{"compound": "F at the Ir(111)/TiN(001) coincidence interface", "system": "1 solute per 1.02 nm², 16:11 surface unit cell match, twist angle 4.3°, TiN strain 3.6% and 0.3%", "method": "r2SCAN meta-GGA", "remark": "this method missed its lab check; an idealized interface, with no sites tried inside the TiN", "Rice-Wang change in work of separation per solute atom, solute on the Ir fracture surface (negative if embrittling) [eV]": -1.68, "ΔW_sep per unit area, solute staying with the Ir slab on separation [J/m²]": -0.26}
{"compound": "F interstitial in the (101) twin boundary of TiSi₂ with the C54 structure", "system": "one solute per 0.80 nm² of boundary, lattice parameters ordered a < b < c", "method": "r2SCAN meta-GGA", "remark": "not checked against measurements; the host has moments that may be an artifact", "change in ideal work of separation per segregant atom, Rice-Wang thermodynamic model, segregant at its most favourable site on either fracture surface (negative if embrittling) [eV]": -4.18, "change in the Griffith work of interfacial separation due to the solute (most stable site on either fracture surface) [J/m²]": -0.83, "fracture-surface segregation energy, lowest over the sites of both surfaces, relative to interstitial solute in bulk TiSi₂ (negative = attractive) [eV]": -4.50}
{"compound": "Ti-for-Ni substitution at the Σ5 (310)[001] symmetric tilt grain boundary in NiAl of CsCl type", "system": "solute coverage of one atom per 0.78 nm²", "method": "r2SCAN meta-GGA", "remark": "not checked against measurements; the host has moments that may be an artifact", "change in ideal work of separation per segregant atom, Rice-Wang thermodynamic model, segregant at its most favourable site on either fracture surface (negative if embrittling) [eV]": -0.15, "change in the Griffith work of interfacial separation due to the solute (most stable site on either fracture surface) [J/m²]": -0.03, "ΔE_seg,surf vs substitutional site in bulk NiAl, most stable site on either fracture surface, negative if bound [eV]": -1.82}
{"compound": "Cu solute atom at the [001] symmetric tilt Σ5 (310) grain boundary in face-centred cubic Rh", "system": "solute coverage of one atom per 0.91 nm²", "method": "DFT (PBEsol)", "remark": "only its sign in r2SCAN was checked against measurements", "change in ideal work of separation per segregant atom, Rice-Wang thermodynamic model, segregant at its most favourable site on either fracture surface (negative if embrittling) [eV]": -0.65}
{"compound": "P at the Σ7 (21-30)[0001] symmetric tilt grain boundary in hcp Ru", "system": "one solute atom per 0.61 nm²", "method": "RPBE", "remark": "only its sign in r2SCAN was checked against measurements; the host has moments that may be an artifact", "change in ideal work of separation per segregant atom, Rice-Wang thermodynamic model, segregant at its most favourable site on either fracture surface (negative if embrittling) [eV]": -1.12}
{"compound": "interstitial C solute at the symmetric tilt grain boundary of C11b WSi₂ with boundary plane (103) and tilt axis [010]", "system": "solute coverage of one atom per 1.00 nm²", "method": "r2SCAN meta-GGA", "remark": "not checked against measurements", "change in ideal work of separation per segregant atom, Rice-Wang thermodynamic model, segregant at its most favourable site on either fracture surface (negative if embrittling) [eV]": -2.18, "change in the Griffith work of interfacial separation due to the solute (most stable site on either fracture surface) [J/m²]": -0.35, "fracture-surface segregation energy, lowest over the sites of both surfaces, relative to interstitial solute in bulk WSi₂ (negative = attractive) [eV]": -5.03}
{"compound": "Al substituting for Ni at the (101) twin boundary in MnP-type NiSi", "system": "one solute atom per 1.01 nm²", "method": "RPBE", "remark": "not checked against measurements; the fracture surfaces are metastable", "change in ideal work of separation per segregant atom, Rice-Wang thermodynamic model, segregant at its most favourable site on either fracture surface (negative if embrittling) [eV]": -0.50}
{"compound": "Nb-doped Σ5 (001) twist grain boundary in bcc Mo", "system": "solute coverage of one atom per 0.99 nm²", "method": "DFT (PBEsol)", "remark": "only its sign in r2SCAN was checked against measurements", "change in ideal work of separation per segregant atom, Rice-Wang thermodynamic model, segregant at its most favourable site on either fracture surface (negative if embrittling) [eV]": -0.06}
{"compound": "S replacing Al at the coincidence heterointerface of RuAl(110) and the N-terminated (111) face of TiN", "system": "1 solute per 1.64 nm², 13:21 surface unit cell match, twist angle 11.3°, TiN strain 1.7% and -1.2%", "method": "r2SCAN meta-GGA", "remark": "this method missed its lab check; an idealized interface, with no sites tried inside the TiN; the host has moments that may be an artifact", "free-surface minus interface segregation energy per solute atom (Rice-Wang, negative = embrittling), with the solute on the RuAl fracture surface [eV]": -1.14, "change in interfacial work of separation ΔW_sep per area, solute on the RuAl side after fracture [J/m²]": -0.11}
{"compound": "Sc-site Mo at the [001] symmetric tilt Σ5 (310) boundary in the L1₂ intermetallic Al₃Sc", "system": "solute coverage of one atom per 1.06 nm²", "method": "RPBE", "remark": "not checked against measurements", "change in ideal work of separation per segregant atom, Rice-Wang thermodynamic model, segregant at its most favourable site on either fracture surface (negative if embrittling) [eV]": 0.12}
{"compound": "Si at the coincidence interface of Ru(0001) with Si-terminated 3C-SiC(111)", "system": "one solute atom per 0.76 nm², matched at 4:3 surface cells, rotated by 30°, SiC strained by 1.4% and 1.4%", "method": "DFT (PBEsol)", "remark": "the same calculation in r2SCAN missed its lab check; an idealized interface, with no sites tried inside the SiC", "Rice-Wang change in work of separation per solute atom, solute on the Ru fracture surface (negative if embrittling) [eV]": -0.78}
{"compound": "P at the coincidence interface of Mo(110) with O-terminated α-quartz SiO2(0001)", "system": "one solute atom per 1.19 nm², matched at 17:6 surface cells, rotated by 4.7°, SiO2 strained by -0.9% and -4.3%", "method": "r2SCAN meta-GGA", "remark": "this method missed its lab check; an idealized interface, with no sites tried inside the SiO2; the partner has distorted; the conductor would break within itself first; the fracture surfaces are metastable; the bare oxygen-rich face may have a lower form", "Rice-Wang change in work of separation per solute atom, solute on the Mo fracture surface (negative if embrittling) [eV]": -2.01, "ΔW_sep per unit area, solute staying with the Mo slab on separation [J/m²]": -0.27}
{"compound": "sulfur substituted for ruthenium at the coincidence-site-lattice (CSL) interface of RuAl(110) and Ti(0001)", "system": "A = 1.26 nm² per solute, coincidence lattice of 10:18 surface meshes, azimuthal rotation 5.3°, Ti strained by -2.2% and -4.2%", "method": "DFT (PBEsol)", "remark": "the same calculation in r2SCAN missed its lab check; an idealized interface, with no sites tried inside the Ti; the conductor would break within itself first", "free-surface minus interface segregation energy per solute atom (Rice-Wang, negative = embrittling), with the solute on the RuAl fracture surface [eV]": -1.37}
{"compound": "Mn solute atom at the [001] symmetric tilt Σ5 (310) grain boundary in face-centred cubic Cu", "system": "solute coverage of one atom per 0.81 nm²", "method": "DFT (PBEsol)", "remark": "only its sign in r2SCAN was checked against measurements", "solute-induced change in the work of separation per solute atom in the Rice-Wang model, solute staying where cleavage leaves it (negative = embrittling) [eV]": 0.49}
{"compound": "interstitial H at the coincidence interface of B20 CoSi(001) with Ti-terminated TiN(111)", "system": "one solute atom per 1.15 nm², matched at 6:15 surface cells, rotated by 0°, TiN strained by 1.5% and -2.4%", "method": "DFT (PBEsol)", "remark": "the same calculation in r2SCAN missed its lab check; an idealized interface, with no sites tried inside the TiN; the interface was relaxed in a higher electronic state; the conductor would break within itself first", "free-surface minus interface segregation energy per solute atom (Rice-Wang, negative = embrittling), with the solute on the TiN fracture surface [eV]": -1.06}
{"compound": "phosphorus on Al sites in the NiAl(110) / Si-terminated 3C-SiC(111) coincidence interface", "system": "1 solute per 1.16 nm², 10:14 surface unit cell match, twist angle 10.9°, SiC strain 1.4% and -0.6%", "method": "RPBE", "remark": "the same calculation in r2SCAN missed its lab check; an idealized interface, with no sites tried inside the SiC", "free-surface minus interface segregation energy per solute atom (Rice-Wang, negative = embrittling), with the solute on the NiAl fracture surface [eV]": 0.00}
{"compound": "Ti at the coincidence interface of Ru(0001) with bcc Ta(110)", "system": "one solute atom per 0.76 nm², matched at 6:5 surface cells, rotated by 19.5°, Ta strained by 0.2% and -1.8%", "method": "r2SCAN meta-GGA", "remark": "this method missed its lab check; an idealized interface, with no sites tried inside the Ta; the conductor would break within itself first", "Rice-Wang change in work of separation per solute atom, solute on the Ru fracture surface (negative if embrittling) [eV]": -0.24, "ΔW_sep per unit area, solute staying with the Ru slab on separation [J/m²]": -0.05}
{"compound": "F interstitial located at the Sigma 11 (113)[1-10] symmetric tilt boundary in fluorite CoSi₂", "system": "solute coverage of one atom per 0.94 nm²", "method": "r2SCAN meta-GGA", "remark": "not checked against measurements; the host has moments that may be an artifact; the fracture surfaces are metastable", "solute-induced change in the work of separation per solute atom in the Rice-Wang model, solute staying where cleavage leaves it (negative = embrittling) [eV]": -1.99, "ΔW_sep (solute at its as-cleaved surface site) [J/m²]": -0.34, "interstitial free-surface segregation energy relative to bulk CoSi₂, solute left where the cleavage places it (negative when bound) [eV]": -4.77}
{"compound": "grain-boundary O in bcc W, S3 (112)[1-10] symmetric tilt boundary", "system": "solute coverage of one atom per 0.74 nm²", "method": "r2SCAN meta-GGA", "remark": "only its sign was checked against measurements", "solute-induced change in the work of separation per solute atom in the Rice-Wang model, solute staying where cleavage leaves it (negative = embrittling) [eV]": -3.67, "ΔW_sep (solute at its as-cleaved surface site) [J/m²]": -0.80}
{"compound": "Al impurity at the Mo(110)/bcc-Ta(110) coincidence-site-lattice interface", "system": "A = 0.63 nm² per solute, coincidence lattice of 9:8 surface meshes, azimuthal rotation 19.5°, Ta strained by 1.1% and 1.1%", "method": "r2SCAN meta-GGA", "remark": "this method missed its lab check; an idealized interface, with no sites tried inside the Ta; an atom of the conductor has entered the other material", "Rice-Wang change in work of separation per solute atom, solute on the Ta fracture surface (negative if embrittling) [eV]": -0.68, "ΔW_sep per unit area, solute staying with the Ta slab on separation [J/m²]": -0.17}
{"compound": "Si substituting for Al at the coincidence interface of Al-terminated θ-CuAl2(001) with two sheets of graphene", "system": "one solute atom per 1.08 nm², matched at 3:20 surface cells, rotated by 15°, graphene strained by 3.5% and -0.4%", "method": "r2SCAN+rVV10", "remark": "the same calculation in r2SCAN missed its lab check; an idealized interface, with no sites tried inside the graphene", "free-surface minus interface segregation energy per solute atom (Rice-Wang, negative = embrittling), with the solute on the CuAl₂ fracture surface [eV]": 0.03, "change in interfacial work of separation ΔW_sep per area, solute on the CuAl₂ side after fracture [J/m²]": 0.00}
{"compound": "Σ3 [1-10](112) symmetric tilt grain boundary in RhAl of CsCl type, doped with F on an interstitial site", "system": "solute coverage of one atom per 0.87 nm²", "method": "r2SCAN meta-GGA", "remark": "not checked against measurements", "change in ideal work of separation per segregant atom, Rice-Wang thermodynamic model, segregant at its most favourable site on either fracture surface (negative if embrittling) [eV]": -3.66, "change in the Griffith work of interfacial separation due to the solute (most stable site on either fracture surface) [J/m²]": -0.67, "fracture-surface segregation energy, lowest over the sites of both surfaces, relative to interstitial solute in bulk RhAl (negative = attractive) [eV]": -5.27}
{"compound": "θ-CuAl₂ with Co substituted on Al sites at the (112)[1-10] symmetric tilt grain boundary", "system": "solute coverage of one atom per 0.83 nm²", "method": "r2SCAN meta-GGA", "remark": "not checked against measurements; a lower, rearranged form isn't counted; the fracture surfaces are metastable", "change in ideal work of separation per segregant atom, Rice-Wang thermodynamic model, segregant at its most favourable site on either fracture surface (negative if embrittling) [eV]": -0.03, "change in the Griffith work of interfacial separation due to the solute (most stable site on either fracture surface) [J/m²]": -0.01, "ΔE_seg,surf vs substitutional site in bulk CuAl₂, most stable site on either fracture surface, negative if bound [eV]": -1.10}
{"compound": "C at the Σ9 (114)[1-10] symmetric tilt grain boundary in fcc Ir", "system": "one solute atom per 1.25 nm²", "method": "RPBE", "remark": "only its sign in r2SCAN was checked against measurements; the parted cell's thin grains changed as it relaxed", "change in ideal work of separation per segregant atom, Rice-Wang thermodynamic model, segregant at its most favourable site on either fracture surface (negative if embrittling) [eV]": -0.79}
{"compound": "Al (fcc) sigma-3 (112)[1-10] symmetric tilt grain boundary containing O", "system": "solute coverage of one atom per 0.78 nm²", "method": "r2SCAN meta-GGA", "remark": "only its sign was checked against measurements", "change in ideal work of separation per segregant atom, Rice-Wang thermodynamic model, segregant at its most favourable site on either fracture surface (negative if embrittling) [eV]": -0.60, "change in the Griffith work of interfacial separation due to the solute (most stable site on either fracture surface) [J/m²]": -0.12}
{"compound": "P at the Cu(111)/TaN(0001) coincidence interface with N-terminated WC-type TaN", "system": "1 solute per 0.66 nm², 4:3 surface unit cell match, twist angle 30°, TaN strain -0.6% and -0.6%", "method": "RPBE", "remark": "the same calculation in r2SCAN missed its lab check; an idealized interface, with no sites tried inside the TaN; the fracture surfaces are metastable", "free-surface minus interface segregation energy per solute atom (Rice-Wang, negative = embrittling), with the solute on the TaN fracture surface [eV]": -0.61}
{"compound": "C at the Mo(110)/Ru(0001) coincidence interface", "system": "A = 1.05 nm² per solute, coincidence lattice of 15:16 surface meshes, azimuthal rotation 24.7°, Ru strained by 3% and 0.9%", "method": "RPBE", "remark": "the same calculation in r2SCAN missed its lab check; an idealized interface, with no sites tried inside the Ru", "Rice-Wang change in work of separation per solute atom, solute on the Mo fracture surface (negative if embrittling) [eV]": -0.49}
{"compound": "sulfur impurity at the CSL Σ9 (221)[1-10] symmetric tilt boundary in fcc silver", "system": "solute coverage of one atom per 0.76 nm²", "method": "RPBE", "remark": "only its sign in r2SCAN was checked against measurements", "solute-induced change in the work of separation per solute atom in the Rice-Wang model, solute staying where cleavage leaves it (negative = embrittling) [eV]": -0.60}
{"compound": "interstitial F at the coincidence interface of tetragonal MoSi2(110) with N-terminated TiN(111)", "system": "one solute atom per 0.71 nm², matched at 4:9 surface cells, rotated by 0.1°, TiN strained by 0.9% and 0.6%", "method": "RPBE", "remark": "the same calculation in r2SCAN missed its lab check; an idealized interface, with no sites tried inside the TiN; the fracture surfaces are metastable", "free-surface minus interface segregation energy per solute atom (Rice-Wang, negative = embrittling), with the solute on the TiN fracture surface [eV]": -1.40}
{"compound": "zinc at the coincidence-lattice interface of rhodium (111) with the titanium-terminated (111) face of TiN", "system": "1 solute per 1.00 nm², 16:13 surface unit cell match, twist angle 13.9°, TiN strain -0.4% and -0.4%", "method": "r2SCAN meta-GGA", "remark": "this method missed its lab check; an idealized interface, with no sites tried inside the TiN; the conductor would break within itself first", "Rice-Wang change in work of separation per solute atom, solute on the Rh fracture surface (negative if embrittling) [eV]": -0.45, "ΔW_sep per unit area, solute staying with the Rh slab on separation [J/m²]": -0.07}
{"compound": "C at the coincidence interface of Ir(111) with Ti(0001)", "system": "one solute atom per 1.02 nm², matched at 16:13 surface cells, rotated by 13.9°, Ti strained by 2.7% and 2.7%", "method": "r2SCAN meta-GGA", "remark": "this method missed its lab check; an idealized interface, with no sites tried inside the Ti; the interface's composition is only metastable; a lower structure may exist; the conductor would break within itself first", "Rice-Wang change in work of separation per solute atom, solute on the Ir fracture surface (negative if embrittling) [eV]": 0.03, "ΔW_sep per unit area, solute staying with the Ir slab on separation [J/m²]": 0.00}
{"compound": "interfacial Ru in the Rh(111)/Si₃N₄(0001) coincidence interface (beta polymorph of Si₃N₄)", "system": "1 solute per 1.56 nm², 25:3 surface unit cell match, twist angle 30°, Si₃N₄ strain 2% and 2%", "method": "RPBE", "remark": "the same calculation in r2SCAN missed its lab check; an idealized interface, with no sites tried inside the Si3N4; includes a transfer of charge that parted faces wouldn't have", "free-surface minus interface segregation energy per solute atom (Rice-Wang, negative = embrittling), with the solute on the Si₃N₄ fracture surface [eV]": 2.33}